compound & space group & case & theory & elastic shear modulus [GPa] & E [GPa] & experiment \\
\hline
monoclinic Mg2CoWO6 (magnesium cobalt tungsten oxide) & C2/m & - & r2SCAN+U & 57 & 145 & - \\
orthorhombic Cr3CoB2 (chromium cobalt boride) & Fmm2 & no spin & DFT-r2SCAN & 198 & 492 & - \\
trigonal intermetallic CrFeAl & P3m1 & - & DFT-r2SCAN & 74 & 167 & - \\
monoclinic (H3O)Fe2O(AsF5)(AsF6)3F2 & C2/m & - & r2SCAN+U+rVV10 & 8 & 21 & - \\
rhombohedral Cs3RbCaCr3Br6Cl6 & R-3 & - & r2SCAN+rVV10 & 19 & 47 & - \\
cubic intermetallic Fe4Co3Ni & Im-3m & - & DFT-PBEsol & 62 & 170 & - \\
cubic intermetallic Nb5Co3 & Im-3m & - & DFT-PBEsol & 70 & 189 & - \\
monoclinic FeB3 (iron boride) & P21/m & - & DFT-r2SCAN & 236 & 555 & - \\
ScMnB3C & Pbam & - & DFT-r2SCAN & 189 & 445 & - \\
ScCo2BeB2 & P6/mmm & - & DFT-r2SCAN & 117 & 289 & - \\
rhombohedral TlGeSe & R-3m & - & r2SCAN+rVV10 & 19 & 48 & - \\
orthorhombic Ca2Sc2O5 (calcium scandium oxide) & Cmcm & - & DFT-r2SCAN & 77 & 198 & - \\
orthorhombic Ti2ReB3 (titanium rhenium boride) & Pnma & - & DFT-r2SCAN & 220 & 522 & - \\
tetragonal intermetallic Y2NbPd9 & P4/mmm & - & DFT-r2SCAN & 75 & 195 & - \\
Ti4Mn6GeSi & P-3m1 & - & DFT-PBEsol & 104 & 271 & - \\
tetragonal CdFe2S4 (cadmium iron sulfide) & I-42m & - & r2SCAN+rVV10 & 17 & 45 & - \\
orthorhombic Fe2AlCrO6 (iron aluminum chromium oxide) & Pna21 & - & r2SCAN+U & 87 & 227 & - \\
tetragonal ScMn4C3 (scandium manganese carbide) & P4/mmm & - & DFT-r2SCAN & 87 & 221 & - \\
triclinic Zn3Be3Se4S2 & P1 & - & DFT-r2SCAN & 43 & 108 & - \\
monoclinic Ba2Sb2Te5 & P21/c & - & DFT-r2SCAN & 13 & 31 & - \\
tetragonal intermetallic Co3NiPt5 & I4mm & - & DFT-r2SCAN & 101 & 265 & - \\
monoclinic Fe2P3O10Cl & Pc & - & DFT-r2SCAN & 21 & 53 & - \\
monoclinic CuCd3Os4O14 (copper cadmium osmium oxide) & C2 & - & r2SCAN+U & 91 & 236 & - \\
monoclinic C5H4 & P21/m & - & r2SCAN+rVV10 & 32 & 81 & - \\
Ba8Ta9O27 & P4/mmm & - & DFT-r2SCAN & 106 & 271 & - \\
K2SiC23N(PF6)F6 & P1 & - & r2SCAN+rVV10 & 55.4 & 136 & - \\
Ti5VCrBi & P4/mmm & - & DFT-r2SCAN & 28 & 76 & - \\
tetragonal MnAlSi (manganese aluminum silicide) & I4mm & - & DFT-r2SCAN & 154 & 363 & - \\
orthorhombic magnesium orthosilicate (Mg2SiO4) & Pmma & - & DFT-r2SCAN & 120 & 294 & Mg2SiO4 (Pnma): shear modulus = 81.6 GPa (300 K, isotropic average); Mg2SiO4 (orthorhombic, Pnma): Young's modulus = 201 GPa (293 K, polycrystal average from single-crystal data) \\
monoclinic Hg2ZnO2 (mercury zinc oxide) & C2 & - & DFT-r2SCAN & 19 & 52 & - \\
cubic hafnium ditelluride (HfTe2) & Fd-3m & - & r2SCAN+rVV10 & 22 & 55 & - \\
tetragonal molybdenum disilicide & - & - & DFT-r2SCAN & 196 & 454 & shear modulus = 162.9 GPa (tetragonal, 298 K, sample density 5.966 g/cm3, about 95% dense), Young's modulus = 407 GPa \\